First-principles data

Crystal	Case	Method	Remark	Result
homogeneous gas reaction in which GeCl4 and Al(CH3)3 swap ligands to yield GeCl3CH3 and Al(CH3)2Cl	-	CCSD(T)//ωB97X-D3(BJ)	not checked against measurements	enthalpy of reaction at 298 K -127.1 kJ/mol
gas-phase reaction GeH3(iPr) → GeH4 + propene	-	ωB97M-V//PBE0-D3(BJ)	not checked against measurements	reaction enthalpy at 298 K 97.5 kJ/mol; Gibbs energy change on reaction at 298 K and 1 bar 55 kJ/mol; Gibbs energy change on reaction at 500 K and 1 bar 26 kJ/mol; Gibbs energy change on reaction at 700 K and 1 bar -2 kJ/mol
homogeneous gas reaction in which NbCl5 and Al(CH3)3 swap ligands to yield Nb(CH3)Cl4 and Al(CH3)2Cl	-	r²SCAN-D4//ωB97X-D3(BJ)	not checked against measurements	enthalpy of reaction at 298 K -47.2 kJ/mol
gas-phase silylation Al(CH3CH(CH3)O)(CH3)2 + Si2H6 → Al(SiH3)(CH3)2 + SiH3OCH(CH3)2	-	ωB97M-V//ωB97X-D3(BJ)	not checked against measurements	enthalpy of reaction at 298 K 56.4 kJ/mol; Gibbs free energy of reaction at 100 °C and 1 bar 48.1 kJ/mol; Gibbs free energy of reaction at 200 °C and 1 bar 46.0 kJ/mol; Gibbs free energy of reaction at 300 °C and 1 bar 44.0 kJ/mol; Gibbs free energy of reaction at 400 °C and 1 bar 42.1 kJ/mol
gas-phase reaction Ge(NMe2)4 → GeH(NMe2)3 + MeN=CH2	-	ωB97M(2)//PBE0-D3(BJ)	not checked against measurements	reaction enthalpy at 298 K 116.5 kJ/mol
gas-phase reaction Zn(C2H5)Cl → ZnHCl + C2H4	-	rev-vdW-DF2//PBE0-D3(BJ)	not checked against measurements	reaction enthalpy at 298 K 102.8 kJ/mol
the gas-phase reaction Sn(NMe2)4 + H2O → Sn(NMe2)3(OH) + HNMe2	-	ωB97M(2)//PBE0-D3(BJ)	not checked against measurements	reaction enthalpy at 298 K -24.0 kJ/mol
gas-phase reaction TiEt4 + NH3 → TiEt3(NH2) + C2H6	-	ωB97M-V//PBE0-D3(BJ)	not checked against measurements	reaction enthalpy at 298 K -115.0 kJ/mol; Gibbs energy change on reaction at 298 K and 1 bar -114 kJ/mol; Gibbs energy change on reaction at 500 K and 1 bar -115 kJ/mol; Gibbs energy change on reaction at 700 K and 1 bar -116 kJ/mol
gas-phase reaction SnMe(NMe2)3 + HF → SnF(NMe2)3 + CH4	-	ωB97M(2)//PBE0-D3(BJ)	not checked against measurements	reaction enthalpy at 298 K -86.1 kJ/mol
gas-phase ligand exchange Ir(hfac)(CO)2 + AlH3 → IrH(CO)2 + AlH2(hfac)	hfac: hexafluoroacetylacetonate	r²SCAN-D4//ωB97X-D3(BJ)	not checked against measurements	enthalpy of reaction at 298 K -57.4 kJ/mol
gas-phase reaction Ga(tBu)3 + NH3 → Ga(tBu)2(NH2) + isobutane	-	r²SCAN-D4//PBE0-D3(BJ)	not checked against measurements	reaction enthalpy at 298 K -93.4 kJ/mol
gas-phase silylation reaction MoCl4 + SiH2Cl2 → Mo(SiHCl2)Cl3 + HCl	-	PBE0-D3(BJ)//ωB97X-D3(BJ)	not checked against measurements	enthalpy of reaction at 298 K 67.3 kJ/mol
gas-phase reaction Ti(NMe2)4 → TiH(NMe2)3 + MeN=CH2	-	ωB97M-V//PBE0-D3(BJ)	not checked against measurements	reaction enthalpy at 298 K 184.2 kJ/mol; Gibbs energy change on reaction at 298 K and 1 bar 135 kJ/mol; Gibbs energy change on reaction at 500 K and 1 bar 98 kJ/mol; Gibbs energy change on reaction at 700 K and 1 bar 62 kJ/mol
the gas-phase reaction Al(N(CH3)2)2(iPr-amd) → Al(CH3CH(CH3)NC(CH2)NCH(CH3)CH3)(N(CH3)2) + HN(CH3)2	iPr-amd: N,N'-diisopropylacetamidinate	PBE0-D3(BJ)	not checked against measurements	reaction enthalpy at 298 K 229.6 kJ/mol; reaction entropy at 298 K and 1 bar 159 J/(mol K)
the gas-phase reaction Rh(EtCp)(cod) → Rh(CH3)(cod) + cyclo[C(CH2)CHCHCHCH]	cod: 1,5-cyclooctadiene	CCSD(T)//PBE0-D3(BJ)	not checked against measurements	reaction enthalpy at 298 K 325.6 kJ/mol
gas-phase reaction Al(C2H5)Br2 → AlHBr2 + C2H4	-	rev-vdW-DF2//PBE0-D3(BJ)	the same calculation in ωB97M-V missed its lab check	reaction enthalpy at 298 K 123.1 kJ/mol
homogeneous gas reaction in which MoCl4 and Al(CH3)3 swap ligands to yield Mo(CH3)Cl3 and Al(CH3)2Cl	-	CCSD(T)//ωB97X-D3(BJ)	not checked against measurements	enthalpy of reaction at 298 K -65.5 kJ/mol
gas-phase reaction BMe2(NEt2) → BHMe2 + EtN=CHMe	-	ωB97M(2)//PBE0-D3(BJ)	not checked against measurements	reaction enthalpy at 298 K 210.6 kJ/mol
gas-phase reaction Ru(CH2CHCH2)2(cod) → Ru(CH2CHCH2)2 + cod	cod: 1,5-cyclooctadiene	PBE0-D3(BJ)	not checked against measurements; a ground state's spin is unsure	reaction enthalpy at 298 K 232.4 kJ/mol; reaction entropy at 298 K and 1 bar 236 J/(mol K)
homogeneous gas reaction in which TiF4 and Si2H6 swap ligands to yield TiHF3 and SiH3SiH2F	-	r²SCAN-D4//ωB97X-D3(BJ)	not checked against measurements	enthalpy of reaction at 298 K 94.6 kJ/mol
gas-phase reaction WOBr3 → WBr3 + O	-	r²SCAN-D4//PBE0-D3(BJ)	not checked against measurements	reaction enthalpy at 298 K 694.6 kJ/mol
gas-phase reaction GeH4 + NH3 → GeH3(NH2) + H2	-	ωB97M-V//PBE0-D3(BJ)	not checked against measurements	reaction enthalpy at 298 K 20.3 kJ/mol; Gibbs energy change on reaction at 298 K and 1 bar 21 kJ/mol; Gibbs energy change on reaction at 500 K and 1 bar 21 kJ/mol; Gibbs energy change on reaction at 700 K and 1 bar 20 kJ/mol
gas-phase reaction BH2OC(CH3)(CHC(CH3)(O)) → CH3C(O)CHCCH2 + BH2OH	-	r²SCAN+rVV10//PBE0-D3(BJ)	not checked against measurements	reaction enthalpy at 298 K 221.3 kJ/mol
gas-phase reaction MoOF2 → MoOF + F	-	r²SCAN+rVV10//PBE0-D3(BJ)	-	reaction enthalpy at 298 K 547.9 kJ/mol
gas-phase reaction GeH3(NHMe) → GeH4 + HN=CH2	-	ωB97M-V//PBE0-D3(BJ)	not checked against measurements	reaction enthalpy at 298 K 99.3 kJ/mol; Gibbs energy change on reaction at 298 K and 1 bar 61 kJ/mol; Gibbs energy change on reaction at 500 K and 1 bar 35 kJ/mol; Gibbs energy change on reaction at 700 K and 1 bar 9 kJ/mol
gas-phase reaction WOCl2 → WCl2 + O	-	CCSD(T)//PBE0-D3(BJ)	not checked against measurements; a ground state's spin is unsure	reaction enthalpy at 298 K 741.1 kJ/mol
WF6 + Al(N(CH3)2)3 → W(N(CH3)2)F5 + Al(N(CH3)2)2F (ligand exchange, gas phase)	-	PBE0-D3(BJ)//ωB97X-D3(BJ)	not checked against measurements	enthalpy of reaction at 298 K -87.4 kJ/mol
gas-phase silylation reaction Ga(CH3)3 + SiHCl3 → Ga(SiCl3)(CH3)2 + CH4	-	CCSD(T)//ωB97X-D3(BJ)	not checked against measurements	enthalpy of reaction at 298 K -33.0 kJ/mol
the gas-phase reaction Al(N(CH3)2)I2 → AlHI2 + CH3NCH2	-	rev-vdW-DF2//PBE0-D3(BJ)	not checked against measurements	reaction enthalpy at 298 K 173.3 kJ/mol
the gas-phase reaction AlCl2(NMe2) → AlHCl2 + MeN=CH2	-	PBE0-D3(BJ)	not checked against measurements	reaction enthalpy at 298 K 193.1 kJ/mol; reaction entropy at 298 K and 1 bar 170 J/(mol K)
gas-phase reaction Hf(CH3)2Cp2 + cyclo[OSiH2OSiH2OSiH2] → Hf(OSiH2OSiH2OSiH2(cyclo[CHCHCHCHCH]))(CH3)2Cp	second reactant: a molecular model of a siloxane ring of three Si; surface modeled: silica	ωB97M-V//ωB97X-D3(BJ)	not checked against measurements	enthalpy of reaction at 298 K 48.2 kJ/mol; Gibbs free energy of reaction at 100 °C and 1 bar 97.0 kJ/mol; Gibbs free energy of reaction at 200 °C and 1 bar 112.0 kJ/mol; Gibbs free energy of reaction at 300 °C and 1 bar 127.0 kJ/mol; Gibbs free energy of reaction at 400 °C and 1 bar 142.2 kJ/mol
homogeneous gas reaction in which WF6 and AlI3 swap ligands to yield WF5I and AlFI2	-	r²SCAN-D4//ωB97X-D3(BJ)	not checked against measurements	enthalpy of reaction at 298 K 22.7 kJ/mol